DFT results

TaV₃Te₈ (P6̄m2); r2SCAN+rVV10; plasma frequency: 1.50 eV; rms Fermi velocity: 2.76 ×10⁵ m/s; resistivity times mean free path: 67.3 ×10⁻¹⁶ Ω m²; lowest plasma frequency: 1.37 eV; highest plasma frequency: 1.56 eV; resistivity times mean free path along best axis: 57.9 ×10⁻¹⁶ Ω m²
Hf₂Ti₃N₄ (P3̄m1); r2SCAN; volume: 11.5 Å³ per atom
MgRu₂Ga₂ (P4/mbm); r2SCAN; shear modulus: 80.7 GPa; Young's modulus: 208 GPa; Poisson ratio: 0.29; density: 8.27 g/cm³; hydrostatic bulk modulus: 165 GPa; universal anisotropy index: 0.37
MgPd2Al (P4/mmm); r2SCAN; field gradient Vzz (Mg): -0.16 ×10²¹ V/m²; field gradient's asymmetry (Mg): 0.00; quadrupole coupling size (Mg): 0.773 MHz; highest NQR line (Mg): 0.232 MHz; field gradient Vzz (Pd): 1.15 ×10²¹ V/m²; field gradient's asymmetry (Pd): 0.00
InSn2S4 (Cmmm); r2SCAN; reflectance (450 nm): 38 %; reflectance (550 nm): 36 %; reflectance (633 nm): 34 %; reflectance (650 nm): 33 %
FeIr3 (I4/mmm); r2SCAN; mean Bader basin volume (Fe): 9.1 Å³; mean Bader basin volume (Ir): 15.4 Å³
La₂Cu₃SnGe₄ (P4̄m2); r2SCAN; states at the Fermi level per eV per atom of its element (La 5d): 0.26; states at the Fermi level per eV per atom of its element (La 4f): 0.084; states at the Fermi level per eV per atom of its element (Cu 3d): 0.084; states at the Fermi level per eV per atom of its element (Sn 5s): 0.091; states at the Fermi level per eV per atom of its element (Sn 5p): 0.12; states at the Fermi level per eV per atom of its element (Ge 4s): 0.042
Cs₄HCl₂F (P2/m); r2SCAN+rVV10; electrons per atom (filled shells, F 2p): 5.9; band centre from the valence band top (filled shells, F 2p): -2.85 eV